Computed values

Compound, Symmetry, Theory, Cell volume per atom [Å³/atom]
Ca4BiTe2Br, I4/mmm, GGA-PBEsol, 31.0